First-principles data

Crystal; Symmetry; Case; Method; Result; experiment
MoHfTe5; Pmn21, orthorhombic; non-spin-polarized; r2SCAN+rVV10; "theoretical density 7.69 g/cm³; cohesion energy 4.12 eV/atom; D(EF) 0.219 per eV per atom"; -
ZrYLiON2; R3m, rhombohedral; -; r2SCAN+rVV10; "theoretical density 4.98 g/cm³; decomposition energy (negative if stable) 42 meV/atom; cohesion energy 6.31 eV/atom"; -
ScMn2LiRb3F11; P4/nmm, tetragonal; -; r2SCAN+U; "theoretical density 4.05 g/cm³; decomposition energy (negative if stable) 57 meV/atom"; -
Mo2NdO7; Pnma, orthorhombic; -; r²SCAN; "theoretical density 5.83 g/cm³; decomposition energy (negative if stable) 86 meV/atom; D(EF) 0.13 per eV per atom"; -
VSbP; Pmn21; -; r2SCAN+rVV10; "theoretical density 5.69 g/cm³; decomposition energy (negative if stable) 367 meV/atom; cohesion energy 4.01 eV/atom; D(EF) 0.44 per eV per atom"; -
Pd3Ni; P63/mmc, hexagonal; -; r²SCAN; "theoretical density 11.06 g/cm³; decomposition energy (negative if stable) 59 meV/atom; cohesion energy 4.20 eV/atom; D(EF) 0.83 per eV per atom"; -
AuSbO4; P21/c, monoclinic; -; r²SCAN; "theoretical density 9.19 g/cm³; cohesion energy 3.77 eV/atom"; -
Hf2ScO6; P-62m, hexagonal; -; GGA-PBEsol; "theoretical density 9.54 g/cm³; decomposition energy (negative if stable) 245 meV/atom; D(EF) 0.57 per eV per atom"; -
V8BaO20; P2, monoclinic; -; r2SCAN+U; "theoretical density 3.16 g/cm³; decomposition energy (negative if stable) 38 meV/atom"; -
FeCsO2; Ima2, orthorhombic; -; r2SCAN+U; "theoretical density 4.87 g/cm³; decomposition energy (negative if stable) 7 meV/atom"; -
ZnBe3MoN4; R3m; -; r²SCAN; "theoretical density 5.36 g/cm³; decomposition energy (negative if stable) 59 meV/atom; cohesion energy 5.02 eV/atom"; -
NbAs3O3; P-1, triclinic; non-spin-polarized; r2SCAN+rVV10; "theoretical density 5.14 g/cm³; cohesion energy 5.02 eV/atom; D(EF) 0.108 per eV per atom"; -
SrCaSc2O5; P21/m; -; r²SCAN; "theoretical density 4.23 g/cm³; decomposition energy (negative if stable) 27 meV/atom; cohesion energy 6.43 eV/atom"; -
MoLa3O6; P-1, triclinic; -; r²SCAN; "theoretical density 5.98 g/cm³; decomposition energy (negative if stable) 69 meV/atom"; -
MnF3; I41/a; -; r2SCAN+U+rVV10; "theoretical density 2.68 g/cm³; decomposition energy (negative if stable) 43 meV/atom"; MnF3 (triclinic, distorted rhombohedral, P-1): density 3.66 g/cm³ (powder, X-ray diffraction)
Zn2PtSc; Pmmn, orthorhombic; -; r²SCAN; "theoretical density 9.88 g/cm³; decomposition energy (negative if stable) 24 meV/atom; cohesion energy 3.92 eV/atom; D(EF) 0.39 per eV per atom"; -